DFT results

| crystal | symmetry | functional | softest optical mode frequency at q = 0 (negative if unstable) [1/cm] |
|---|---|---|---|
| YMoN<sub>3</sub> | P2<sub>1</sub>/m, monoclinic | PBEsol | 75.29 |
| SrMgPdSi<sub>2</sub> | I-4m2, tetragonal | SevenNet-0 (machine-learned potential) | 71.24 |
| Hg5Se2Te3 | I-4m2 | PET-MAD-S 1.6 (machine-learned potential) | 18.56 |
| InBSb<sub>2</sub> | P3m1, trigonal | PBEsol | 24.86 |
| BeZnSn<sub>2</sub>As<sub>4</sub> | I-42m, tetragonal | PBEsol | 67.62 |
| PbTe<sub>3</sub> | P4/nmm, tetragonal | PBEsol | 21.58 |
| Fe5Ir4 | I4/mmm | MACE-MPA-0 (machine-learned potential) | 94.28 |
| Rh<sub>3</sub>Ga | Pm-3m, cubic | LDA | 146.0 |
| Hf<sub>2</sub>PdSi<sub>2</sub> | C2/m, monoclinic | PBEsol | 91.93 |
| TaSn<sub>2</sub>S<sub>4</sub>Se<sub>2</sub> | Cm, monoclinic | rVV10 | 23.08 |
| FePt<sub>4</sub>Ni<sub>7</sub> | P-1, triclinic | MACE-MPA-0 (machine-learned potential) | 85.56 |
| Nb<sub>5</sub>Te | Cmmm, orthorhombic | PET-OMat-S (machine-learned potential) | 54.41 |
| Co<sub>2</sub>Ni<sub>2</sub>Cu<sub>3</sub> | R-3m, rhombohedral | SevenNet-0 (machine-learned potential) | 44.75 |
| BaCoAuP | P4/nmm, tetragonal | SevenNet-l3i5 (machine-learned potential) | 30.94 |
| Zn7Ga3 | P-1 | PBEsol | 59.82 |
| Ti3IrRh2 | P4/mmm | PBEsol | 71.09 |
| Cd<sub>3</sub>Hg<sub>2</sub>STe<sub>4</sub> | R3m, rhombohedral | PET-OMat-S (machine-learned potential) | 17.37 |
| SrAu<sub>2</sub>Ga<sub>2</sub>Sn | P-3m1, trigonal | PET-OMat-S (machine-learned potential) | 17.97 |
| FrAgS | Cmcm, orthorhombic | PBEsol | 24.19 |
| MgYScAl | F-43m, cubic | PBEsol | 184.6 |
| Sc<sub>4</sub>GeO<sub>8</sub> | C2/m, monoclinic | SevenNet-l3i5+D3(BJ) (machine-learned potential) | 94.70 |
| Ti2Nb2CN3 | P4mm | PBEsol | 151.0 |
| Mo<sub>2</sub>S<sub>2</sub>SeTe | Pm, monoclinic | rVV10 | 114.2 |
| Ni<sub>2</sub>Al<sub>5</sub> | C2/c, monoclinic | PET-OMat-S (machine-learned potential) | 100.2 |
| TaRh<sub>2</sub>Ni | I4/mmm, tetragonal | MACE-MPA-0 (machine-learned potential) | 108.4 |
| Fe<sub>5</sub>Sb<sub>4</sub> | I4/m, tetragonal | PBEsol | 83.63 |
| NiAgZn<sub>4</sub> | C2/m, monoclinic | PBEsol | 22.97 |
| HfPtNiIn | F-43m, cubic | PBEsol | 74.04 |
| Zr<sub>5</sub>Ni<sub>2</sub> | C2/c, monoclinic | PBEsol | 53.43 |
| Y<sub>3</sub>Ag<sub>2</sub>Si<sub>4</sub> | C2/m, monoclinic | PBEsol | 57.70 |
| VRhNiZn | P4mm, tetragonal | PET-OMat-S (machine-learned potential) | 124.7 |
| FeCo<sub>4</sub>Ni<sub>3</sub> | R3m, rhombohedral | MEAM (force field) | 56.77 |